r²SCAN+rVV10 run on Rb2SnIBr5 (I4mm) finished: formation energy from the elements = -1.32 eV atom⁻¹
DFT (r2SCAN) run on ScIn2 (I41/amd) finished: formation energy from the elements = -0.46 eV atom⁻¹
DFT (r2SCAN) run on strontium uranium scandium phosphide Sr3USc2P6 (C2/m, no. 12) finished: formation energy from the elements = -1.39 eV atom⁻¹
DFT (r2SCAN) run on rubidium sodium zinc fluoride Rb3NaZn2F9 (P-3m1, no. 164) finished: formation energy from the elements = -2.71 eV atom⁻¹
DFT (r2SCAN) run on Ca3La2Ag4 intermetallic (P-3m1, no. 164) finished: formation energy from the elements = -0.20 eV atom⁻¹
r²SCAN+rVV10 run on lanthanum gallium selenide LaGaSe2 (Pm, no. 6) finished: formation energy from the elements = -1.61 eV atom⁻¹
DFT (r2SCAN) run on cerium promethium sulfide CePmS3 (Pnma, no. 62) finished: formation energy from the elements = -2.41 eV atom⁻¹
DFT (r2SCAN) run on lithium copper ruthenium oxide LiCu3Ru2O6 (C2/m, no. 12) finished: formation energy from the elements = -1.06 eV atom⁻¹
DFT (r2SCAN) run on Sr2Pd4Ga3Bi intermetallic (P-4m2, no. 115) finished: formation energy from the elements = -0.70 eV atom⁻¹
DFT (r2SCAN) run on Ca2Au4Ga3Sb (P-4m2) finished: formation energy from the elements = -0.56 eV atom⁻¹
DFT (r2SCAN) run on TiNiPdZn intermetallic (I-4m2, no. 119) finished: formation energy from the elements = -0.49 eV atom⁻¹
DFT (r2SCAN) run on Nb2O2F3 (C2/c) finished: formation energy from the elements = -3.03 eV atom⁻¹
DFT (r2SCAN) run on CaNiIn2 intermetallic (Cmcm, no. 63) finished: formation energy from the elements = -0.44 eV atom⁻¹
r²SCAN+rVV10 run on Cs4PbGe3Cl12 (Im-3m, no. 229) finished: formation energy from the elements = -1.63 eV atom⁻¹
r²SCAN+rVV10 run on sodium lead uranium selenide Na3Pb2USe6 (C2/m, no. 12) finished: formation energy from the elements = -1.19 eV atom⁻¹
DFT (r2SCAN) run on Ca2Zn4GaSi3 (P-4m2) finished: formation energy from the elements = -0.35 eV atom⁻¹